Calculated properties

Ru diffusion along the coincidence interface between Cu (111) and the Ta-terminated (0001) face of WC-type TaN (commensurate 4:3 interface supercell, rotated 30°, TaN strained -0.6%/-0.6%) was studied in RPBE (remark: the same calculation in r2SCAN missed its lab check; an idealized interface), where its energy of the substitutional Ru above the most stable state of Ru there equals 0.00 eV.